First-principles data

RbAuSe2O8 in #2; MACE-MPA-0+D3(BJ) (machine-learned potential); formation energy from the elements: -0.90 eV/atom
TiHf4 in R-3m; HSE06 (remark: doubtful: it includes the strain energy of another functional's geometry); formation energy from the elements: 0.19 eV/atom